Computed values

a single P adatom on Au(100) by r²SCAN+rVV10 => shortest interatomic distance to Au at the top of the lowest hopping barrier 2.26 Å, elevation above the unadsorbed surface's outermost atom at the activated state of the easiest hop 1.64 Å, Bader charge at the transition state of the lowest-barrier hop 0.21 e, unsigned Hirshfeld spin moment of the adatom in the transition state for the easiest hop 0.00 μ_B